Zn3In2Se6 (space group R3) / HSE06 / theoretical largest spacing between adjacent energy levels near the Fermi level 1.881 eV / theoretical energy separation between the highest filled and lowest empty states 1.881 eV
Zr3W3Al2C4 (space group P-3m1) / r2SCAN+rVV10 / density of electronic states g(E) within roughly 0.4 eV on either side of the Fermi level 0.352 states/eV per atom
Ba2Ta2O7 (space group C2/m), neutral missing Ta atom (VTa), 33-site supercell / LDA / total magnetic moment per cell 1 Bohr magnetons / largest atomic spin magnetic moment 0.355 Bohr magnetons
MoRu6Al5 (space group Immm), (001) surface, 19.0 Å film / PET-OMAD-S (machine-learned potential) / surface formation energy 2.36 J m-2
Ti2WB2, (100) film, about 9 Å thick (on the ordered crystal's own axes) / PBEsol / density of electronic states g(E) within roughly 0.2 eV on either side of the Fermi level 0.631 states/eV per atom
V4HfTiO10 (space group Amm2) / r2SCAN+D3(BJ) / largest atomic spin magnetic moment 1.601 Bohr magnetons
Zr4Zn2In5 (space group P2/m), Zn-site Hg (HgZn), 16.7% Hg doping / HSE12s / density of electronic states g(E) within roughly 0.4 eV on either side of the Fermi level 0.354 states/eV per atom
ZrNbAlC (space group P-3m1) / r2SCAN+rVV10+SOC / volume 15.8 A^3/atom